Q: What does r2SCAN+U give for CaNi2Fe(PO4)3 (Imma)?
A: The ΔHf is -2.36 eV/atom.

Task: estimate the r²SCAN result for Li2Cu3Zn (R-3m).
Answer: atomic volume 13.8 Å3/atom

Task: estimate the r²SCAN result for Ca3Ga2O6 (Pmc21).
Answer: ΔHf -2.65 eV/atom

Task: estimate the r²SCAN result for the (110) surface plane of Cu2InBS4 (I-4).
Answer: specific surface energy 0.86 J/m2